First-principles data

Compound & Space group & System & Functional & Remark & Result & experiment \\
\hline
Ru$_{4}$Cu$_{3}$NiP$_{4}$ & P$\bar{4}$3m, #215 & keeping the Ru$_{4}$NiPd$_{3}$P$_{4}$ lattice & DFT (r2SCAN) & doubtful & electronic density of states near the Fermi level (within about 0.4 eV) 0.431 states/eV per atom & - \\
ZnPbAsSb & Cc, #9 & - & SG4 & - & electronic density of states near the Fermi level (within about 0.4 eV) 0.166 states/eV per atom & - \\
ordered Ba$_{0.5}$Sr$_{0.5}$MgSi$_{0.75}$Ge$_{0.25}$ & I4mm, #107 & - & r²SCAN+SOC & - & electronic density of states near the Fermi level (within about 0.4 eV) 0.095 states/eV per atom & - \\
Zr$_{5}$TaC$_{2}$N$_{4}$ & P$\bar{6}$m2, #187 & - & DFT (r2SCAN) & - & electronic density of states near the Fermi level (within about 0.4 eV) 0.238 states/eV per atom & - \\
La$_{2}$Al$_{2}$S & C2/m, #12 & - & hybrid DFT (HSE06) & - & electronic density of states near the Fermi level (within about 0.4 eV) 0.297 states/eV per atom; highest Γ-point phonon frequency of the simulation cell 418.6 1/cm & - \\
ScNbSe4 & P2/c & - & DFT (r2SCAN) & - & electronic density of states near the Fermi level (within about 0.4 eV) 0.280 states/eV per atom & - \\
Co$_{8}$Al$_{3}$C & P422, #89 & keeping the W$_{8}$Al$_{3}$C lattice & BEEF-vdW & - & electronic density of states near the Fermi level (within about 0.4 eV) 1.410 states/eV per atom; near-E$_{F}$ spin polarization -72.26 %; largest single-site spin moment (m$_{max}$) 1.589 μB & - \\
HfTaIn$_{4}$ & P4/mmm, #123 & - & DFT (PBEsol) & - & electronic density of states near the Fermi level (within about 0.4 eV) 0.483 states/eV per atom; highest Γ-point phonon frequency of the simulation cell 173.2 1/cm; alloy formation enthalpy from the P4/mmm parent compounds HfIn$_{2}$ and TaIn$_{2}$ -5.587 meV/atom & - \\
gamma′-tetrairon mononitride & Pm$\bar{3}$m, #221 & - & DFT (PBEsol) & - & electronic density of states near the Fermi level (within about 0.4 eV) 1.160 states/eV per atom; near-E$_{F}$ spin polarization -15.22 %; largest single-site spin moment (m$_{max}$) 2.987 μB & ordered moment = 3 μB (for Fe, corner site) \\
Ta10ZrV & C2/m & - & DFT (r2SCAN) & - & electronic density of states near the Fermi level (within about 0.4 eV) 1.388 states/eV per atom; G$_{VRH}$ 54.80 GPa; Hill-averaged Young's modulus 149.6 GPa; highest Γ-point phonon frequency of the simulation cell 193.4 1/cm; alloy formation enthalpy from the Cmmm parent compounds Ta$_{5}$V and Ta$_{5}$Zr 20.65 meV/atom; Poisson's ratio from the Hill-averaged bulk and shear moduli 0.365 & - \\
NbSnS$_{4}$ & C2/m, #12 & - & vdW-DF2 & - & electronic density of states near the Fermi level (within about 0.4 eV) 0.371 states/eV per atom & - \\
Ta$_{2}$GaB & Cm, #8 & - & r²SCAN+D3(BJ) & - & electronic density of states near the Fermi level (within about 0.4 eV) 0.295 states/eV per atom & - \\